| Formula | Symmetry | System | Theory | Result |
|---|---|---|---|---|
| ordered GeS0.25Se0.75 | Pm, monoclinic | - | DFT-LDA | me* 0.23 m0 |
| BInP2 | P-4m2 | - | PET-MAD-S 1.6 (machine-learned potential) | cell volume per atom 18 Å^3/atom |
| S2 Zr1 | - | two-dimensional (2D) nanosheet, bilayer, 180° twist, S on top of Zr | PBE+D3(BJ) | theoretical E_gap 1.0 eV |
| PtPdSiGe | Pc | 2 + 2 superlattice | DFT (PBE) | formation energy from the elements -0.5 eV/atom |
| B2 In1 O6 Sc1 | R-3, rhombohedral | superlattice with a 1 + 1 repeat | DFT (PBEsol) | formation energy from the elements -2.6 eV/atom |
| C1 Ge1 Pb2 | P63mc, hexagonal | - | DFT-LDA | cell volume per atom 24 Å^3/atom |
| Nb1 Si2 Zr1 | Immm, orthorhombic | - | PET-MAD-S 1.6 (machine-learned potential) | frequency of the highest optical mode at Γ in the computed cell 359.4 cm-1 |
| N1 Ti1 Zr1 | Pmn21, orthorhombic | - | vdW-DF-cx | mean density of states in a window of roughly ±0.4 eV centred on EF 0.537 states/eV per atom |
| Y2Fe2CuNi6Pt | P-6m2 | 1 + 1 superlattice | MACE-MPA-0 (machine-learned potential) | cell volume per atom 15 Å^3/atom |
| InS | - | sheet, two layers, turned 180°, S over In | PBE+D3(BJ) | a 3.874 Å; mean nearest-neighbour distance 2.534 Å; thickness between the outermost atoms 13.29 Å; spacing d between monolayer centers in the bilayer 8.107 Å |
| RuCoZnSi | F-43m | - | DFT (PBEsol) | mean density of states in a window of roughly ±0.4 eV centred on EF 0.450 states/eV per atom |
| ordered Hf0.5Ti0.5W0.5Mo0.5Si2 | Pmm2, orthorhombic | superlattice with a 1 + 1 repeat | PET-MAD-S 1.6 (machine-learned potential) | Debye temperature ΘD from the average sound velocity 379.6 K |